Calculated properties

MnCoPd3Fe3 [No. 25]
functional: SCAN
average DOS within approximately ±0.2 eV of the Fermi level: 0.627 states/eV per atom
electron spin polarization in an energy window around E_F: -53.14 %
largest atomic spin magnetic moment: 3.973 μB

SrCdF4 [R-3m], at 8 GPa
functional: PBE
calculated minimum direct energy gap: 4.914 eV

silver(II) fluoride [No. 136]
functional: LDA
remark: doubtful: it includes the strain energy of another functional's geometry
energy difference ΔE with respect to the Pbca phase: 15.44 meV atom⁻¹

ScTaB2 [Pmn21], +0.75% biaxial strain in the (010) plane
functional: PBEsol
average volume per atom: 12.0 Å3/atom

MgZn5O6 [No. 146], ε_biax = -2% in the (0001) plane
functional: rigid-ion Morse (force field)
average volume per atom: 11.5 Å3/atom

In4Se3S [P3m1]
functional: PBE+D3(BJ)
density: 5.284 g/cm³
average distance from each atom to its closest neighbor: 2.630 Å
unit cell dimension a: 3.996 Å
lattice parameter c: 33.10 Å
average In-site bond length (4 nearest neighbors): 2.671 Å

SrAl2HfO6 [P4/mmm]
functional: LDA
hole conductivity effective mass (directional harmonic mean): 0.800 m_0

MnTiO2Br2 [No. 25], under uniaxial strain of +2% in the [100] direction, other dimensions fixed
functional: rev-vdW-DF2
remark: doubtful: the gap is so narrow that the bands may be crossed or inverted
calculated E_g: 0.03 eV